Simulation summary

Calculations on the reaction In(CH3)2* → InCH3* + CH3* (decomposition of an adsorbed fragment; the group's CH3 moves to a surface Ge atom that is bonded to its site, and its In atom bonds to a surface Ge atom that is two bonds from its site) at neighbouring atoms of two dimers in one row (Ge-In(CH3)2 and Ge-CH3) on Ge(001) 2×1 surface without co-adsorbates (2.56 nm² cell) with r2SCAN+rVV10 (remark: the surface rearranged as it relaxed) yield a length of the new C-Ge bond in the product of 1.97 Å and a length of the new In-Ge bond in the product of 2.75 Å.

Calculations on the reaction C2H2(g) → C2H2* (addition to dangling bonds; one C atom bonds to each site) at the two atoms of one dimer (bare Ge and bare Ge) on clean Si(001)-(2×1) (2.36 nm² cell) with r2SCAN+rVV10 yield a length of the new C-Ge bond in the product (shorter of two) of 1.97 Å and a length of the new C-Ge bond in the product (longer of two) of 1.99 Å.